* CH overlayer on HfN(100) with both Hf and N exposed, simulation cell of 1.03 nm² in the surface plane: optB88-vdW//rev-vdW-DF2 (remark: not checked against measurements; lies above a mixture of thinner and denser layers in rev-vdW-DF2; the program warned about an electronic state) average formation energy per adsorbate at a coverage of 3.9 nm⁻², relative to gas-phase CH4 and H2 1.98 eV
* CH2CHCH2 overlayer on CoSi(100) with both Co and Si exposed, simulation cell of 1.17 nm² in the surface plane: optB88-vdW//rev-vdW-DF2 (remark: not checked against measurements; a forced packing, past saturation) average formation energy per adsorbate at a coverage of 7.7 nm⁻², relative to gas-phase CH4 and H2 3.29 eV
* Pt(111) slab with a BH adsorbate layer, simulation cell of 1.29 nm² in the surface plane: RPBE//rev-vdW-DF2 average formation energy per adsorbate at a coverage of 0.8 nm⁻², relative to gas-phase BH3 and H2 -2.02 eV, average formation energy per adsorbate at a coverage of 2.3 nm⁻², relative to gas-phase BH3 and H2 -1.98 eV, average formation energy per adsorbate at a coverage of 4.7 nm⁻², relative to gas-phase BH3 and H2 -1.89 eV, average formation energy per adsorbate at a coverage of 7.0 nm⁻², relative to gas-phase BH3 and H2 -1.80 eV, average formation energy per adsorbate at a coverage of 9.3 nm⁻², relative to gas-phase BH3 and H2 -1.68 eV, average formation energy per adsorbate at a coverage of 11.7 nm⁻², relative to gas-phase BH3 and H2 -1.55 eV
* F/RhSi(011) with Si termination (MnP-type, b < a < c setting), simulation cell of 1.58 nm² in the surface plane: r²SCAN+rVV10//rev-vdW-DF2 (remark: not checked against measurements; the surface itself rearranges; may be far too high, as forms that rebuild the surface were set aside) mean formation energy per adsorbate at 12.6 per nm², against F2(g) -3.83 eV, mean formation energy per adsorbate at 17.7 per nm², against F2(g) -3.62 eV, mean formation energy per adsorbate at 18.9 per nm², against F2(g) -3.56 eV
* Ru(0001) slab with a SiCl adsorbate layer, simulation cell of 1.02 nm² in the surface plane: r²SCAN+rVV10//rev-vdW-DF2 coverage-dependent average formation energy per adsorbate, θ = 10.8 nm⁻², relative to SiH4, HCl and H2 in the gas phase -2.37 eV
* ethylcyclopentadienyl adlayer on the mixed Al/Ir-terminated IrAl(110) surface, simulation cell of 1.79 nm² in the surface plane: RPBE//rev-vdW-DF2 (remark: not checked against measurements) average formation energy per adsorbate at a coverage of 0.6 nm⁻², relative to gas-phase CH4 and H2 7.93 eV, average formation energy per adsorbate at a coverage of 1.1 nm⁻², relative to gas-phase CH4 and H2 8.06 eV, average formation energy per adsorbate at a coverage of 1.7 nm⁻², relative to gas-phase CH4 and H2 8.02 eV, average formation energy per adsorbate at a coverage of 2.2 nm⁻², relative to gas-phase CH4 and H2 8.16 eV, average formation energy per adsorbate at a coverage of 2.8 nm⁻², relative to gas-phase CH4 and H2 8.46 eV, average formation energy per adsorbate at a coverage of 3.9 nm⁻², relative to gas-phase CH4 and H2 8.77 eV
* adlayer of WCp on Si-terminated tetragonal WSi2(112), simulation cell of 1.24 nm² in the surface plane: RPBE//rev-vdW-DF2 (remark: not checked against measurements) average formation energy per adsorbed species at 0.8 per square nanometre, referred to solid tungsten and the gases CH4 and H2 5.08 eV, average formation energy per adsorbed species at 1.6 per square nanometre, referred to solid tungsten and the gases CH4 and H2 5.20 eV, average formation energy per adsorbed species at 2.4 per square nanometre, referred to solid tungsten and the gases CH4 and H2 5.38 eV, average formation energy per adsorbed species at 3.2 per square nanometre, referred to solid tungsten and the gases CH4 and H2 5.54 eV, average formation energy per adsorbed species at 4.0 per square nanometre, referred to solid tungsten and the gases CH4 and H2 6.21 eV
* Ni overlayer of adatoms on Si-terminated NiSi2(111), simulation cell of 1.15 nm² in the surface plane: r²SCAN+rVV10//rev-vdW-DF2 (remark: not checked against measurements; lies above a mixture of thinner and denser layers in rev-vdW-DF2) mean energy of formation per adsorbate from Ni(s) at 5.2 per nm² -0.17 eV
* adlayer of Cp on Si-terminated C54-TiSi2(111), simulation cell of 1.82 nm² in the surface plane: rev-vdW-DF2 (remark: not checked against measurements; lies above a mixture of thinner and denser layers in rev-vdW-DF2) average formation energy per adsorbate at a coverage of 2.8 nm⁻², relative to gas-phase CH4 and H2 5.59 eV
* an adlayer of atomic F on Mo(111), 1.2 nm² cell: r²SCAN+rVV10//rev-vdW-DF2 (remark: may be too high, as it was run without spin) mean formation energy per adsorbate at 0.8 per nm², against F2(g) -4.37 eV, mean formation energy per adsorbate at 2.5 per nm², against F2(g) -4.52 eV, mean formation energy per adsorbate at 5.8 per nm², against F2(g) -4.56 eV, mean formation energy per adsorbate at 8.3 per nm², against F2(g) -4.44 eV, mean formation energy per adsorbate at 11.6 per nm², against F2(g) -4.19 eV, mean formation energy per adsorbate at 14.1 per nm², against F2(g) -4.00 eV
* an adlayer of acac on Ir(211), 1.09 nm² cell, acac: acetylacetonate: RPBE//rev-vdW-DF2 (remark: not checked against measurements) coverage-dependent average formation energy per adsorbate, θ = 0.9 nm⁻², relative to CH4, H2O and H2 in the gas phase 5.29 eV, coverage-dependent average formation energy per adsorbate, θ = 1.8 nm⁻², relative to CH4, H2O and H2 in the gas phase 5.41 eV, coverage-dependent average formation energy per adsorbate, θ = 2.7 nm⁻², relative to CH4, H2O and H2 in the gas phase 5.97 eV, coverage-dependent average formation energy per adsorbate, θ = 3.7 nm⁻², relative to CH4, H2O and H2 in the gas phase 6.91 eV
* SiH3 overlayer on Ti5Si3(0001) with both Si and Ti exposed, simulation cell of 1.44 nm² in the surface plane: RPBE//rev-vdW-DF2 (remark: not checked against measurements; its magnetic state may differ from rev-vdW-DF2's) average formation energy per adsorbate at a coverage of 4.2 nm⁻², relative to gas-phase SiH4 and H2 -0.71 eV, average formation energy per adsorbate at a coverage of 5.6 nm⁻², relative to gas-phase SiH4 and H2 -0.46 eV
* O adlayer on the mixed Al/Rh-terminated RhAl(110) surface, simulation cell of 1.01 nm² in the surface plane: optB88-vdW//rev-vdW-DF2 (remark: not checked against measurements; the surface itself rearranges; at best metastable in rev-vdW-DF2; may be far too high, as forms that rebuild the surface were set aside) mean formation energy per adsorbate at 15.8 per nm², against O2(g) -2.71 eV
* CoAl(110) (Al/Co termination) with an N,N'-dimethylacetamidinate adlayer, 1.6 nm² cell, Me-amd: N,N'-dimethylacetamidinate: RPBE//rev-vdW-DF2 (remark: not checked against measurements; the surface itself rearranges; a forced packing, past saturation; the program warned about an electronic state) coverage-dependent average formation energy per adsorbate, θ = 4.4 nm⁻², relative to CH4, NH3 and H2 in the gas phase 6.68 eV
* overlayer of SiH3 on Si-terminated HfSi(210) (b < c < a setting), simulation cell of 1.07 nm² in the surface plane: rev-vdW-DF2 (remark: not checked against measurements) average formation energy per adsorbate at a coverage of 0.9 nm⁻², relative to gas-phase SiH4 and H2 -1.01 eV, average formation energy per adsorbate at a coverage of 1.9 nm⁻², relative to gas-phase SiH4 and H2 -0.97 eV, average formation energy per adsorbate at a coverage of 2.8 nm⁻², relative to gas-phase SiH4 and H2 -0.99 eV, average formation energy per adsorbate at a coverage of 3.7 nm⁻², relative to gas-phase SiH4 and H2 -1.01 eV, average formation energy per adsorbate at a coverage of 4.7 nm⁻², relative to gas-phase SiH4 and H2 -0.89 eV, average formation energy per adsorbate at a coverage of 5.6 nm⁻², relative to gas-phase SiH4 and H2 -0.84 eV
* Cu(111) slab with a NH2 adsorbate layer, simulation cell of 0.9 nm² in the surface plane: rev-vdW-DF2 (remark: a forced packing, past saturation) average formation energy per adsorbate at a coverage of 14.4 nm⁻², relative to gas-phase NH3 and H2 0.83 eV
* an adlayer of SiH on Ni(111), 0.85 nm² cell: RPBE//rev-vdW-DF2 (remark: not checked against measurements; the surface itself rearranges) average formation energy per adsorbate at a coverage of 14.2 nm⁻², relative to gas-phase SiH4 and H2 -0.46 eV
* Cp-covered NbSi2(10-12) surface terminated by Si, simulation cell of 1.53 nm² in the surface plane: rev-vdW-DF2 (remark: not checked against measurements) average formation energy per adsorbate at a coverage of 0.7 nm⁻², relative to gas-phase CH4 and H2 5.09 eV, average formation energy per adsorbate at a coverage of 1.3 nm⁻², relative to gas-phase CH4 and H2 5.16 eV, average formation energy per adsorbate at a coverage of 2.0 nm⁻², relative to gas-phase CH4 and H2 5.26 eV, average formation energy per adsorbate at a coverage of 2.6 nm⁻², relative to gas-phase CH4 and H2 5.35 eV, average formation energy per adsorbate at a coverage of 3.3 nm⁻², relative to gas-phase CH4 and H2 5.42 eV, average formation energy per adsorbate at a coverage of 3.9 nm⁻², relative to gas-phase CH4 and H2 5.54 eV
* an adlayer of atomic O on Si-terminated Mo5Si3(110), 1.01 nm² cell: rev-vdW-DF2 (remark: not checked against measurements; the surface itself rearranges; lies above a mixture of thinner and denser layers in rev-vdW-DF2) mean formation energy per adsorbate at 13.9 per nm², against O2(g) -3.33 eV, mean formation energy per adsorbate at 15.9 per nm², against O2(g) -3.37 eV
* overlayer of C2H5 on Al-terminated Al3Ta(110), simulation cell of 1.4 nm² in the surface plane: r²SCAN+rVV10//rev-vdW-DF2 (remark: not checked against measurements) average formation energy per adsorbate at a coverage of 6.5 nm⁻², relative to gas-phase CH4 and H2 1.43 eV, average formation energy per adsorbate at a coverage of 7.2 nm⁻², relative to gas-phase CH4 and H2 1.61 eV
* overlayer of CH on Al-terminated Al3Ti(110), simulation cell of 1.4 nm² in the surface plane: RPBE//rev-vdW-DF2 (remark: not checked against measurements) average formation energy per adsorbate at a coverage of 0.7 nm⁻², relative to gas-phase CH4 and H2 1.65 eV, average formation energy per adsorbate at a coverage of 2.1 nm⁻², relative to gas-phase CH4 and H2 1.66 eV, average formation energy per adsorbate at a coverage of 4.3 nm⁻², relative to gas-phase CH4 and H2 1.74 eV, average formation energy per adsorbate at a coverage of 6.4 nm⁻², relative to gas-phase CH4 and H2 1.82 eV
* SiF on Ni-terminated delta-Ni2Si(100), cell setting b < a < c, simulation cell of 1.05 nm² in the surface plane: optB88-vdW//rev-vdW-DF2 (remark: not checked against measurements; the surface itself rearranges) coverage-dependent average formation energy per adsorbate, θ = 12.4 nm⁻², relative to HF, SiH4 and H2 in the gas phase -1.57 eV, coverage-dependent average formation energy per adsorbate, θ = 13.4 nm⁻², relative to HF, SiH4 and H2 in the gas phase -1.47 eV
* CH3O overlayer on NiAl(110) with both Al and Ni exposed, simulation cell of 0.94 nm² in the surface plane: rev-vdW-DF2 (remark: not checked against measurements; the surface itself rearranges) coverage-dependent average formation energy per adsorbate, θ = 8.5 nm⁻², relative to CH4, H2O and H2 in the gas phase 0.25 eV, coverage-dependent average formation energy per adsorbate, θ = 9.6 nm⁻², relative to CH4, H2O and H2 in the gas phase 0.33 eV
* adlayer of atomic N on Al-terminated D023-ZrAl3(110), simulation cell of 1.47 nm² in the surface plane: RPBE//rev-vdW-DF2 (remark: not checked against measurements; the surface itself rearranges; lies above a mixture of thinner and denser layers in rev-vdW-DF2) mean formation energy per adsorbate at 4.1 per nm², against N2(g) -0.76 eV, mean formation energy per adsorbate at 6.1 per nm², against N2(g) -0.68 eV